Computed values

Task: estimate the r2SCAN+rVV10 result for the reaction Hf(NMe2)4 → Hf(NMe2)3* + NMe2* (Hf(NMe2)4 = tetrakis(dimethylamido)hafnium) at a full inhibitor layer of 3-hexyne (bound by hexyne + H* → C6H11*; 2.8 per nm²) on OH-covered Cu2O(100) (5.6 bridging OH per nm²), a model for native Cu oxide (simulation cell cross-section 1.43 nm²) (remark: not checked against measurements; a product has no bond to the surface, and might desorb; a surface atom is drawn up, over an unknown barrier).
Answer: final-state energy with products adsorbed, relative to reactants at infinite separation 0.57 eV